Computed values

formula & system & functional & Bader partial charge on phosphorus in the outermost atomic layer [e] & QTAIM charge of the P atom in the second atomic layer [e] & Bader atomic charge of P in layer 3 [e] & Bader charge of P in layer 4 [e] & Bader atomic charge of P in layer 6 [e] \\
\hline
adsorbate-free InN(10$\bar{1}$0) & neutral P atom on N's site, surface cell area 1.61 nm² & r2SCAN+rVV10 & -0.86 & -0.99 & -1.11 & -1.09 & -1.09 \\